First-principles data

With r2SCAN+U shifted to the HSE06 gap, we obtain for triclinic copper nickel oxide CuNi9O10 [P-1] a refractive index in the long-wavelength limit of 2.17, an optical dielectric constant of 4.71, a n at 589 nm of 2.25, a long-wavelength Δn of 0.095, an optical anisotropy Δn (589 nm) of 0.147 and an Abbe number (νd) of 16.
Calculations on monoclinic gold iridium sulfide AuIrS2 [P2/c] with r2SCAN shifted to the HSE06 gap yield a refractive index in the long-wavelength limit of 3.41, an optical dielectric constant of 11.6, a n at 589 nm of 4.16, a long-wavelength Δn of 0.250, an optical anisotropy Δn (589 nm) of 0.621 and a photon energy at which the direct absorption coefficient reaches 1 μm⁻¹ of 1.33 eV.
Calculations on monoclinic GeMn3Na3O8 [C2/m] with r2SCAN+U shifted to the HSE06 gap yield a refractive index in the long-wavelength limit of 1.91, an optical dielectric constant of 3.65, a n at 589 nm of 1.97, a long-wavelength Δn of 0.328, an optical anisotropy Δn (589 nm) of 0.371 and an Abbe number (νd) of 21.
With r2SCAN shifted to the HSE06 gap, we obtain for BaCu8Mg2V6O26 [Pm] a refractive index in the long-wavelength limit of 2.09, an optical dielectric constant of 4.37, a n at 589 nm of 2.17, a long-wavelength Δn of 0.117, an optical anisotropy Δn (589 nm) of 0.123 and an Abbe number (νd) of 17.
With r2SCAN shifted to the HSE06 gap, we obtain for Sr2AlNbO6 [Fm-3m] a refractive index in the long-wavelength limit of 2.04, an optical dielectric constant of 4.16, a n at 589 nm of 2.09, an Abbe number (νd) of 30, a photon energy at which the direct absorption coefficient reaches 1 μm⁻¹ of 4.75 eV and a calculated absorption threshold measured from the band-gap energy of 0.23 eV.
Calculations on triclinic C14H26MgO20S2 [P-1] with r2SCAN+rVV10 shifted to the HSE06 gap yield a refractive index in the long-wavelength limit of 1.65, an optical dielectric constant of 2.73, a n at 589 nm of 1.69, a long-wavelength Δn of 0.270, an optical anisotropy Δn (589 nm) of 0.309 and an Abbe number (νd) of 24.
With r2SCAN shifted to the HSE06 gap + spin-orbit coupling, we obtain for Cs2AgBi [Cmcm] a refractive index in the long-wavelength limit of 2.78, an optical dielectric constant of 7.75, a n at 589 nm of 3.73, a long-wavelength Δn of 0.479, an optical anisotropy Δn (589 nm) of 1.426 and a photon energy at which the direct absorption coefficient reaches 1 μm⁻¹ of 1.62 eV.
Calculations on rhombohedral potassium cerium plutonium oxide K3Ce3PuO8 [R-3m] with r2SCAN+U shifted to the HSE06 gap yield a refractive index in the long-wavelength limit of 1.87, an optical dielectric constant of 3.49, a n at 589 nm of 2.40, a long-wavelength Δn of 0.238, an optical anisotropy Δn (589 nm) of 1.315 and a photon energy at which the direct absorption coefficient reaches 1 μm⁻¹ of 1.97 eV.
Calculations on rhombohedral IOPaS [R3m] with r2SCAN+rVV10 shifted to the HSE06 gap yield a refractive index in the long-wavelength limit of 2.82, an optical dielectric constant of 7.95, a n at 589 nm of 3.26, a long-wavelength Δn of 0.205, an optical anisotropy Δn (589 nm) of 0.188 and a photon energy at which the direct absorption coefficient reaches 1 μm⁻¹ of 1.84 eV.
With r2SCAN+rVV10 shifted to the HSE06 gap, we obtain for triclinic C7H7ClO4 [P-1] a refractive index in the long-wavelength limit of 1.77, an optical dielectric constant of 3.12, a n at 589 nm of 1.82, a long-wavelength Δn of 0.449, an optical anisotropy Δn (589 nm) of 0.502 and an Abbe number (νd) of 19.
With r2SCAN+rVV10 shifted to the HSE06 gap, we obtain for monoclinic C4H7LiO6 [P21/c] a refractive index in the long-wavelength limit of 1.63, an optical dielectric constant of 2.66, a n at 589 nm of 1.66, a long-wavelength Δn of 0.385, an optical anisotropy Δn (589 nm) of 0.430 and an Abbe number (νd) of 29.
Calculations on orthorhombic potassium sodium phosphide KNaP3 [Fmmm] with r2SCAN shifted to the HSE06 gap yield a refractive index in the long-wavelength limit of 2.75, an optical dielectric constant of 7.57, a n at 589 nm of 3.53, a long-wavelength Δn of 0.928, an optical anisotropy Δn (589 nm) of 1.224 and a photon energy at which the direct absorption coefficient reaches 1 μm⁻¹ of 1.57 eV.